DFT results

| compound | space group | system | theory | remark | result |
|---|---|---|---|---|---|
| As2Te3 | C2/m, #12 | neutral Te antisite on the As site (next to 6 Te), 30-site supercell | PBE+D3(BJ) | doubtful | calculated E_LUMO − E_HOMO 0.000 eV |
| SnGeSi | P3m1, #156 | neutral Si antisite on the Sn site (next to 1 Ge and 3 Si), 36-site supercell | r2SCAN meta-GGA | - | calculated E_LUMO − E_HOMO 0.000 eV |
| In2AlP2As | P3m1, #156 | neutral As vacancy defect, 24-site supercell | DFT-LDA | doubtful: the moment doesn't fit the electron count, so bands are partly filled on this k-mesh | calculated E_LUMO − E_HOMO 0.000 eV |
| indium gallium arsenide InGa2As3 | P3m1, #156 | - | AM05 | - | calculated E_LUMO − E_HOMO 0.000 eV |
| CaAl2Si2-type BaCd2As2 | - | - | PBE+D3 | - | calculated E_LUMO − E_HOMO 0.182 eV |
| MoSeTe | P-6m2, #187 | neutral Mo antisite on the Se site, 24-site supercell | HSE06 hybrid DFT | - | calculated E_LUMO − E_HOMO 0.632 eV; maximum local spin moment 2.120 Bohr magnetons |
| tantalum iridium telluride TaIrTe4 | - | 2D sheet | HSE06 hybrid DFT | - | calculated E_LUMO − E_HOMO 0.161 eV |
| GeBiSb3Te7 | P3m1 | - | DFT-LDA | - | calculated E_LUMO − E_HOMO 0.136 eV |
| In2AsP | P-4m2 | C substituting for P, 1 in 8 | DFT (PBEsol) | - | calculated E_LUMO − E_HOMO 0.000 eV |
| EuGe2-type SrGe2 | - | Ba dopant on a Sr site, substitution level 1/9 | DFT (PBEsol) | - | calculated E_LUMO − E_HOMO 0.000 eV |
| cesium potassium chloride CsK5Cl6 | C2/m, #12 | Te dopant on a Cl site (next to 6 K), 8.33% Te-doped | HSE06@PBE | - | calculated E_LUMO − E_HOMO 1.264 eV |
| palladium telluride PdTe2 | Pa-3, #205 | - | HSEsol | - | calculated E_LUMO − E_HOMO 0.023 eV |